With rSCAN, we obtain for Ti3VIn2 (Amm2) (remark: doubtful: it includes the strain energy of another functional's geometry) an energy of mixing from V2In and Ti2In in the I4/mmm structure of -18.60 meV/atom.

With RPA@PBEsol, we obtain for TiV3In2 (Amm2) (remark: doubtful: it includes the strain energy of another functional's geometry) an energy of mixing from V2In and Ti2In in the I4/mmm structure of 34.92 meV/atom.

Calculations on TiVIn (I4mm) with AM05 (remark: doubtful: it includes the strain energy of another functional's geometry) yield an energy of mixing from V2In and Ti2In in the I4/mmm structure of 70.47 meV/atom.